{"compound": "GdAgTe2", "space_group": "P-421m", "method": "HSE", "formation energy per atom [eV/atom]": -1.1}
{"compound": "ordered MgSn0.5Ge0.5N2", "space_group": "Pmn21", "method": "r²SCAN", "formation energy per atom [eV/atom]": -0.6}